DFT results

1. ordered Mn2FeSi1.5Ge1.5 [Imm2]: PBEsol D(E) averaged from about 0.4 eV below to about 0.4 eV above EF 0.576 states/eV per atom, spin polarisation near the Fermi level -10.49 %, highest Gamma-point phonon wavenumber of the calculated cell 417.5 1/cm, maximum local spin moment 1.851 Bohr magnetons, ΔE_mix vs. Cmmm Mn2FeGe3 and Cmmm Mn2FeSi3 28.92 meV/atom
2. AgAu3In8 [Pm-3m]: r²SCAN D(E) averaged from about 0.4 eV below to about 0.4 eV above EF 0.317 states/eV per atom, highest Gamma-point phonon wavenumber of the calculated cell 148.6 1/cm, ΔE_mix vs. Fm-3m AuIn2 and Fm-3m AgIn2 0.684 meV/atom
3. W2Co6Al3Cu [I4mm]: HSE12s D(E) averaged from about 0.4 eV below to about 0.4 eV above EF 0.347 states/eV per atom
4. Al3SbTe2 [C2/m]: HISS D(E) averaged from about 0.4 eV below to about 0.4 eV above EF 0.239 states/eV per atom
5. ordered PtS0.6SeTe0.4 [P3m1], -3% equibiaxial strain in (0001), other strain components zero: HSEsol D(E) averaged from about 0.4 eV below to about 0.4 eV above EF 0.159 states/eV per atom
6. SrPbFeNbO6 [F-43m]: WC (remark: not the ground state; doubtful: the run may have ended in a false, metastable or unconverged electronic or spin state) D(E) averaged from about 0.4 eV below to about 0.4 eV above EF 0.436 states/eV per atom, spin polarisation near the Fermi level -48.10 %, maximum local spin moment 1.275 Bohr magnetons
7. Ge3Bi2Se2Te4 [R3m]: rVV10 D(E) averaged from about 0.4 eV below to about 0.4 eV above EF 0.263 states/eV per atom
8. B6Ge [R-3m]: SCAN D(E) averaged from about 0.4 eV below to about 0.4 eV above EF 0.113 states/eV per atom
9. YAgCuIn [Imm2]: HSE06 D(E) averaged from about 0.4 eV below to about 0.4 eV above EF 0.279 states/eV per atom
10. Cr3WSb8 [P422], under biaxial strain of -1.2% in the (110) plane: optB88-vdW D(E) averaged from about 0.4 eV below to about 0.4 eV above EF 0.631 states/eV per atom, spin polarisation near the Fermi level 16.03 %, maximum local spin moment 3.225 Bohr magnetons
11. Y6Zn4GaSn [C2/m]: r²SCAN D(E) averaged from about 0.4 eV below to about 0.4 eV above EF 0.582 states/eV per atom
12. ordered Hf0.5Ti0.5SnS2Se2 [P1]: LDA D(E) averaged from about 0.4 eV below to about 0.4 eV above EF 0.279 states/eV per atom
13. GeSe [P-1]: HSE06+D3(BJ) D(E) averaged from about 0.4 eV below to about 0.4 eV above EF 0.065 states/eV per atom
14. Ti2NiAl8 [P4/mmm], same cell size and shape as Zr2NiAl8: HSEsol D(E) averaged from about 0.4 eV below to about 0.4 eV above EF 0.374 states/eV per atom
15. Nb3SeTe8 [C2/m], sheared by +2.25% between the [100] and [010] axes: rVV10 D(E) averaged from about 0.4 eV below to about 0.4 eV above EF 0.725 states/eV per atom, energy difference ΔE with respect to the unstrained lattice 0.448 meV/atom, σ_shear 0.224 GPa
16. InGa5PBi5 [Pmm2]: r²SCAN+D4 D(E) averaged from about 0.4 eV below to about 0.4 eV above EF 0.104 states/eV per atom